Li2CdThTe4 (P2/m) by LDA -> calculated smallest direct gap 0.951 eV